First-principles data

Ra2CuBr6 [P21/c] | r²SCAN+U+rVV10 | saturation magnetic polarisation Js: 0.039 T
Mn2MgTe4 [Fd-3m, cubic] | r²SCAN+rVV10 | saturation magnetic polarisation Js: 0.47 T | spin polarization at the Fermi level: 100 %
Fe6CrGe [P4/mmm, tetragonal] | DFT-r2SCAN | saturation magnetic polarisation Js: 1.47 T | spin polarization at the Fermi level: -58 %
MnCuAsO6 [P-31c, trigonal] | r²SCAN+U | saturation magnetic polarisation Js: 0.14 T | spin polarization at the Fermi level: 100 %
AuBa4Se3 [Pm-3m, cubic] | r²SCAN+rVV10 | saturation magnetic polarisation Js: 0.040 T | spin polarization at the Fermi level: 95 %
Ba6Ga2I3Br [C2/m] | r²SCAN+rVV10 | saturation magnetic polarisation Js: 0.004 T | spin polarization at the Fermi level: -22 %
CsBe2VCl8 [R-3] | r²SCAN+U+rVV10 | saturation magnetic polarisation Js: 0.083 T
Co2Ni4Cu [R-3m] | DFT-r2SCAN | saturation magnetic polarisation Js: 1.01 T | spin polarization at the Fermi level: -69 %
AlMn5Zr2B2 [P4/mbm, tetragonal] | DFT-r2SCAN | saturation magnetic polarisation Js: 0.85 T | spin polarization at the Fermi level: -67 %
NiMn2V3P6O24 [R3, rhombohedral] | r²SCAN+U | saturation magnetic polarisation Js: 0.080 T
Co2FeV [R-3m, rhombohedral] | DFT-r2SCAN | saturation magnetic polarisation Js: 0.81 T | spin polarization at the Fermi level: -69 %
Ga2Mn5Si [I4/mmm, tetragonal] | DFT-r2SCAN | saturation magnetic polarisation Js: 0.76 T | spin polarization at the Fermi level: -21 %